Calculated properties

Li8Fe4O11 (P1); PBE0; ΔEf: -1.8 eV per atom
tetragonal Fe1 Nb4 P1 (103) (I422, No. 97); r2SCAN meta-GGA; γ_surf: 2.6 J m⁻²
rhombohedral Al2 B2 Hg1 O7 (R32, No. 155); HSE06 hybrid DFT; calculated energy gap: 4.2 eV
cubic Co4 Fe3 Mn1 (Im-3m, No. 229); r2SCAN meta-GGA; modulus of rigidity (G): 125 GPa; modulus of elasticity: 311 GPa
monoclinic O2 Sn1 V1 (C2/m, No. 12); r2SCAN+U; atomic volume: 14 Å3/atom
triclinic Ag1 F6 Sn1 (P-1, No. 2), start: HSE06; DFT (HSE06); HSE06 starting-point band gap for G0W0: 2.75 eV
CeN (Fm-3m); r2SCAN meta-GGA; calculated energy gap: 0.0 eV [expt.: band gap = 0 eV (a metal, no gap)]
Cr8O21 (P-1); r2SCAN+U; bulk modulus K: 30 GPa
tetragonal Co2 K6 O5 (P4_2/mnm, No. 136); r2SCAN+rVV10; ΔEf: -1.4 eV per atom
hexagonal N1 Pt1 V2 (P6_3/mmc, No. 194); r2SCAN meta-GGA; bulk modulus K: 234 GPa
orthorhombic Al1 Ba1 La3 Mg1 O8 (Pmc2_1, No. 26); HSE06 hybrid DFT; magnetic moment: 0.0 Bohr magnetons per atom
olivine Mn2GeS4; r2SCAN meta-GGA; ΔEf: -0.8 eV per atom
MgHgO2 (R-3m); HSE06 hybrid DFT; calculated energy gap: 3.2 eV
TaFeGe (Pnma), no spin; r2SCAN meta-GGA; D_calc: 12.30 g cm⁻³; cohesion energy: 5.67 eV per atom; total DOS at the Fermi energy: 0.726 per eV per atom
cubic O3 Pb2 Rb2 (I2_13, No. 199); r2SCAN+rVV10; D_calc: 6.48 g cm⁻³; formation energy with respect to competing phases: -57 meV/atom; cohesion energy: 3.77 eV per atom
cubic Al1 Li2 Pt1 (110) (F-43m, No. 216); r2SCAN meta-GGA; E_vac − EF: 3.9 eV